Within hybrid DFT (HSE06), V_O–F complex near the a-SiO2/a-InGaZnO4 interface (0.1 Å into the amorphous SiO2 from interface 2) (remark: one site in one model; not checked against measurements) is found to have an energy required to remove the F atom to a free neutral atom at fixed defect charge +1 of 6.87 eV, an energy required to remove the F atom to a free neutral atom at fixed defect charge 0 of 4.81 eV and an Eb(F) at EF = EC of a-InGaZnO4 (vs. free F atom, Eb > 0 means bound) of 5.58 eV.
vacant O site near the boundary between Al2SiO5 and GaN(0001) (0.8 Å into the amorphous Al2SiO5 from interface 1, the Ga face, (0001), of GaN against Al2SiO5, at a site bonded to 2 Al + 1 Ga) was studied in hybrid DFT (HSE06) (remark: one site in one model), where its net spin magnetic moment in charge state +1 equals 1 μ_B, its shortest Ga-Al internuclear distance across the vacancy with the defect in charge state +1 equals 3.60 angstrom and its largest local magnetic moment by Hirshfeld analysis, on Ga, charge state +1 equals 0.50 μ_B.
An O atom (bonded to 3 Ga; 3.06 Å from the defect) at interstitial H (charge +1; as a hydroxyl; nearest metals Ga at 2.5 Å, Ga at 2.6 Å, Ga at 3.1 Å, Ga at 3.4 Å and Ga at 3.5 Å) in amorphous gallium-zinc oxide (5:1 Ga:Zn) was studied in DFT (r2SCAN) (remark: not checked against measurements; a learned potential made the glass; without the cell's charged background, about 0.2 eV higher per unit of positive charge; with the core hole its sign may differ), where its ΔEB(O 1s, initial state) with respect to the pristine-film O average equals 0.03 eV and its O 1s BE shift (initial state only, same atom, defective minus pristine) equals 0.22 eV.
A surface Si atom (bonded to 4 Ni and Si, and to Pt of the adsorbate; 0.1 Å above the adsorbate-free surface's top heavy atom) beside reacted Pt(MeCp)Me3 (split into C2H6Pt (on Ni and Si), C6H7 (on Ni and Si) and CH3 (on Si)) on bare NiSi(010), in the setting Pnma, whose b is the shortest axis (coverage 0.89 per nm²) was studied in r2SCAN ΔSCF on r2SCAN+rVV10 geometries (remark: its lab check passed, but had no case like this; the thin slab distorts; the surface is metastable, as it has a lower form; other products may be lower), where its EB(Si 2p3/2) (EF = 0, calibrated to one experimental line) equals 98.97 eV, its Si 2p3/2 CLS relative to the substrate component equals -0.59 eV, its initial-state term of ΔEB(Si 2p3/2) relative to the substrate line equals -0.58 eV and its Si 2p3/2 XPS shift due to final-state effects, measured from the substrate's own peak equals -0.01 eV.
Within DFT (r2SCAN), Cl at the coincidence interface of Ru(0001) with O-terminated α-quartz SiO2(0001) (substituting for Ru 0.2 Å from the interface plane, towards the SiO2, one solute atom per 0.82 nm², matched at 13:4 surface cells, rotated by 13.9°, SiO2 strained by -0.9% and -0.9%) (remark: not checked against measurements; an idealized interface, with no sites tried inside the SiO2; a lower, rearranged form isn't counted; may depend strongly on the coverage; the solute relaxes over 1 Å off that site) is found to have an impurity segregation energy with respect to the substitutional position in bulk Ru (negative = attractive) of -3.67 eV.
aqueous [Mg(C4H5O6)(H2O)5]⁺ (octahedral, singlet, ligand bound by 1 carboxyl O, protonated at alcohol O ×2 and carboxyl O; ligand, in any protonation state: L-tartrate) was studied in ωB97M-V/SMD//B3LYP-D4 with no outer waters, where its Mg IAO atomic charge equals 1.65 e, its IAO group charge of (2R,3R)-tartrate equals -0.79 e, its mean IAO charge of the aqua ligands equals 0.03 e and its IAO charge on the most positive H equals 0.435 e.
A Zn atom (bonded to 5 O; to 4 O without the defect; 3.02 Å from the defect) at an O vacancy holding two H (charge +2; as one H on metal and a hydroxyl; the missing O was bonded to 3 In and 1 Zn; nearest metals In at 2.1 Å, In at 2.3 Å, Zn at 2.3 Å, In at 2.6 Å and Ga at 3.3 Å) in In-Ga-Zn oxide (amorphous, 4:1:1 metal atomic ratio) was studied in HSE06 on r2SCAN geometries (remark: such values missed their lab check; a learned potential made the glass), where its ⁶⁷Zn quadrupole coupling constant (C_Q) equals 14.2 MHz.
Within rev-vdW-DF2 on r2SCAN+rVV10 geometries, one Xe atom in amorphous-phase GeSe2 (at one cell's bottleneck, centred 2.04 Å from the nearest atom of the undisturbed glass, closest contact Xe to Se 3.29 Å) (remark: not checked against measurements; a learned potential made the glass; the top is approximate, as no saddle converged) is found to have a gas permeation barrier, taken as the maximum insertion energy along the easiest path through the glass with respect to the free gas of 1.21 eV and a diffusion barrier (highest point on the lowest-barrier path through the glass, relative to the lowest-energy site) of 1.30 eV.
A Cl atom (bonded to Ge of the surface) of reacted BCl3 (split into BCl2HO (with OH from the slab, with no bond to the surface) and Cl (on Ge)) on dimerized Ge(100) (2×1) fully covered by OH/H pairs, one per dimer, with the OH groups in line along one side of the row (coverage 0.78 per nm²) was studied in r2SCAN ΔSCF on r2SCAN+rVV10 geometries (remark: its lab check passed, but had no case like this; other products may be lower), where its Cl 2p3/2 binding energy (referenced to the vacuum level of the adsorbate-free surface, calibrated to one measured line) equals 203.28 eV.
Within hybrid DFT (HSE06), a C substitutional on O adjacent to a Si substitutional on Hf in monoclinic HfO2 (on the O site with 4 Hf neighbours at a mean 2.20 Å, net spin 1 μB at charge -1 and 0 μB at charge -2) (remark: one charge is never the lowest (negative U); such values missed their lab check) is found to have an emission linewidth at 0 K for electron capture by the -1 charge state of 0.52 eV.
Be on C's site next to a vacancy of C in C in Fd-3m (charge +1, spin 1/2, about Cs symmetry, nucleus: C with 3 C at 1.50 to 1.51 Å and 1 Be at 2.03 Å, with the most spin) was studied in DD-PBE0 on HSE06 geometries (remark: may not be the lowest state of this charge), where its A_iso(¹³C) equals 68.0 MHz, its ¹³C anisotropic hyperfine parameter b (A∥ = a + 2b) equals 28.2 MHz and its N↑ − N↓ in the atom's Voronoi cell equals 0.252 electrons.
Be migration by the vacancy mechanism in Rh in Fm-3m (on Rh's site, paired with a vacancy of Rh) was studied in DFT (r2SCAN) (remark: this method missed its lab check on differences between solutes), where its intrinsic diffusion activation energy (equilibrium vacancies) equals 3.03 eV and its extrinsic diffusion activation energy (fixed vacancy concentration) equals 1.18 eV.
Within RPBE//rev-vdW-DF2, the reaction C2H6* → 2 CH3* on Sc/Si-terminated ScSi(010) (axes c < a < b) is found to have a reaction barrier measured from the adsorbed reactant of 2.37 eV and an energy of the activated complex relative to the reactant in the gas phase of 2.44 eV.
the reaction Al(CH3)(Cp)* → Al(Cp)* + CH3* on Al/Cu-terminated θ-CuAl2(101) was studied in rev-vdW-DF2 (remark: this method puts whole depositions too far uphill), where its energy of reaction with all species adsorbed separately equals -0.11 eV.
Within rev-vdW-DF2, the elementary step HCOOH* ⟶ CHOH* + O* on an Ir(211) surface precovered with hexafluoroacetylacetonate at 1.6 nm⁻² (1.82 nm² cell, hfac: hexafluoroacetylacetonate) (remark: this method missed its lab check on clean surfaces' barriers) is found to have a reaction barrier measured from the adsorbed reactant of 0.98 eV and a reverse activation barrier from the separately adsorbed products of 1.09 eV.
tin interstitial in amorphous SiOCN with 11% hydrogen (charge 0, mean over cells) was studied in DFT (r2SCAN) (remark: not checked against measurements; the glass is a bond-switching model; a lower path may be missing), where its migration barrier over 10 Å from the lowest-energy site equals 2.88 eV.
Within LAK on r2SCAN geometries, a Ga atom (bonded to 5 O; to 4 O without the defect; 3.62 Å from the defect) at interstitial H (charge -1; as H on metal; nearest metals Zn at 1.8 Å, In at 2.0 Å, Zn at 2.0 Å, Ga at 3.1 Å and Zn at 3.6 Å) in In-Ga-Zn oxide (amorphous, 1:3:2 metal atomic ratio) (remark: such values missed their lab check; a learned potential made the glass; usually not the lowest form at this charge; includes a lasting rearrangement of the glass) is found to have a ⁷¹Ga quadrupole coupling C_Q (eQV_zz/h) of 19.5 MHz.
Within optB88-vdW on rev-vdW-DF2 geometries, an ordered monolayer of the alkyne C10H18 (R-C≡CH → RCC* + ½ H2, R = octyl) on bare Al(111) substrate (4.84 molecules per nm², 1 per cell) (remark: this kind of calculation missed its lab check; such changes were mostly too negative; noisy by about 0.05 eV; a thicker slab binds a little more weakly) is found to have a ΔWF upon coating of -1.39 eV.
Within r2SCAN+rVV10, the reaction Al(CF3COO)* + F* + CF3COOH(g) → Al(CF3COO)2* + HF(g) at the added Al atom (originally bonded to 5 F) on AlF3/α-AlF3(01-12) with one AlF3 unit added (1.92 nm² cell) (remark: not checked against measurements; a state may be metastable) is found to have an energy of reaction for ligand uptake of -0.91 eV.
Within hybrid DFT (HSE06), As on O's site in Pb2ZrTiO6 in R3m (on the 9b site with 1 Zr + 1 Ti + 1 Pb neighbours at a mean 2.19 Å) (remark: an unsure finite-size correction; the host's gap is unsure; not checked against measurements) is found to have a charge-state transition level (7+/5+) referenced to the VBM of 1.19 eV and a charge-state transition level (7+/5+) under the CBM of 2.73 eV.
Within DFT (r2SCAN), a Zn atom (neighbours O at 1.85, 1.86 and 2.00 Å; nearest metal Zn at 2.87 Å; 4.52 Å from the defect) at an O vacancy holding one H (charge 0; as H on metal; the missing O was bonded to 1 Ga and 2 Zn; nearest metals Zn at 1.7 Å, Ga at 1.9 Å, Zn at 2.3 Å, Zn at 3.2 Å and Zn at 3.4 Å) in amorphous gallium-zinc oxide (1:2 Ga:Zn) (remark: not checked against measurements; a learned potential made the glass; it may ionize in a larger cell; the isotropic part lacks core polarization; this form is never the stable one in HSE06) is found to have an isotropic part of the ⁶⁷Zn hyperfine interaction of 21.5 MHz, a ⁶⁷Zn hyperfine principal value (smallest in magnitude) of 21.2 MHz, a ⁶⁷Zn HFC tensor principal value of intermediate magnitude of 21.3 MHz and a ⁶⁷Zn hyperfine tensor eigenvalue of greatest magnitude of 22.1 MHz.
w-ZnO with 8.33% Sc and 4.17% compensating vacancies on the cation sublattice (stress-free, one quasi-random Zn42Sc4O48 cell, single domain) was studied in r2SCAN+rVV10 (remark: this method missed its lab check), where its d31 equals -9.8 pm/V and its d15 equals -11.3 pm/V.
Within PW6B95-D3(BJ)//ωB97X-D3(BJ), the gas-phase protolysis Ir(CH2CHCHCH2)Cp + CH3OH → Ir(CH2CHCHCH2)(CH3O) + CpH (remark: the same calculation in ωB97M-V missed its lab check on transition metals' reaction enthalpies) is found to have a ΔH of reaction at 298 K of 176.6 kJ mol⁻¹.
Si–O bond cleavage in SiF3-OB(OH)2 (a borosilicate glass cluster model) by H3PO4 in aqueous solution (3 further explicit waters, etchant at 1 mol/L, associative path) was studied in ωB97M-V/SMD//B3LYP-D4 (remark: this method missed its lab check), where its Gibbs free energy at 25 °C of adduct intermediate Int1 referenced to the infinitely separated reactants equals -0.1 kJ mol⁻¹.
An O atom (neighbours Ga at 1.86 Å (which has 5 O), Ga at 1.91 Å (4 O), Ga at 1.97 Å (6 O); 2.93 Å from the defect) at an O vacancy with one H 3.3 Å away (charge 0; as H on metal; the missing O was bonded to 3 Ga; the metals nearest to the vacant site are Ga at 1.4 Å, Ga at 1.8 Å, Ga at 2.2 Å, Ga at 3.2 Å and Ga at 3.6 Å) in amorphous indium-gallium oxide (1:5 In:Ga) was studied in LAK on r2SCAN geometries (remark: a learned potential made the glass; this form is never the stable one in HSE06), where its s-orbital spin population in the atom's PAW sphere equals 0.005 electrons and its p contribution to the atom's net spin in its projector augmented-wave (PAW) sphere equals 0.066 electrons.
Within DD-PBE0 on HSE06 geometries, a Ge substitutional on La adjacent to a Ge substitutional on La in hexagonal La2O3 in P-3m1, trigonal (charge +1, spin 1/2, about C1 symmetry, nucleus: Ge with 4 O at 1.75 to 1.79 Å, part of the defect, 3.76 Å from the atom with the most spin) (remark: this charge is never the stable one) is found to have a ⁷³Ge NQCC (eQV_zz/h) of -21.0 MHz and a N↑ − N↓ in the atom's Voronoi cell of 0.001 electrons.
Within PBEsol on r2SCAN geometries, La on Os's site at the I2 stacking fault on (0001) in Os in P63/mmc (remark: not checked against measurements) is found to have a segregation energy at the site closest to the fault plane (negative = bound) of -1.467 eV.
Within DFT (r2SCAN), an O atom (bonded to 1 In, 2 Ga and 1 Zn; 3.01 Å from the defect) at an O vacancy holding one H (charge +1; as H on metal; the missing O was bonded to 2 Ga and 2 Zn; nearest metals Zn at 1.8 Å, Ga at 1.9 Å, Ga at 2.4 Å, Zn at 2.4 Å and Ga at 3.5 Å) in In-Ga-Zn oxide (amorphous, 1:3:6 metal atomic ratio) (remark: such values missed their lab check; a learned potential made the glass) is found to have an electric quadrupole coupling constant C_Q of the O-17 nucleus of -1.66 MHz and a η (EFG) of 0.42.
Within r2SCAN-D4//ωB97X-D3(BJ), the gas-phase dissociation Hf(OMe)4(SMe2) → Hf(OMe)3(SMe2) + OCH3 (remark: not checked against measurements) is found to have a bond dissociation energy at 0 K of 4.86 eV.
Within DFT (r2SCAN), Ni at the coincidence interface of Cu(111) with Ti(0001) (substituting on the most open Cu site, one solute atom per 0.66 nm², matched at 4:3 surface cells, rotated by 30°, Ti strained by -0.6% and -0.6%) (remark: not checked against measurements; an idealized interface, with no sites tried inside the Ti) is found to have an impurity segregation energy with respect to the substitutional position in bulk Cu (negative = attractive) of -0.31 eV.
A Mo substitutional on Al in cubic ordered In0.25Al0.75As in P-43m, cubic (an ordered alloy) was studied in hybrid DFT (HSE06), where its minimum Mo–As interatomic distance in charge state +1 equals 2.47 angstrom, its Δr(Mo) from the lattice site, q = +1 equals 0.01 angstrom, its minimum Mo–As interatomic distance in charge state 0 equals 2.52 angstrom and its Δr(Mo) from the lattice site, q = 0 equals 0.01 angstrom.
Si-Si bond scission of SiF3-SiF3 by water in aqueous solution (silicon cluster model) (3 further explicit waters, in pure water, associative path) was studied in LC-ωPBE-D3(BJ)/SMD//B3LYP-D4 (remark: this method missed its lab check), where its Gibbs free energy of the reactant complex relative to the separated reactants at 25 °C equals -4.2 kJ mol⁻¹, its Gibbs energy of the first transition state relative to the separated reactants (2 Si-O bonds form, 25 °C) equals -1.4 kJ/mol, its Gibbs free energy at 25 °C of adduct intermediate Int1 referenced to the infinitely separated reactants equals -31.7 kJ mol⁻¹, its ΔG‡ of the second TS (Si–O scission with H transfer, 25 °C) measured from the separated reactants equals -11.2 kJ mol⁻¹, its ΔG of the second intermediate vs. separated reactants (adduct, 25 °C) equals -28.2 kJ mol⁻¹ and its G(TS3) − G(separated reactants), Si–Si breaks, 25 °C equals 39.4 kJ mol⁻¹.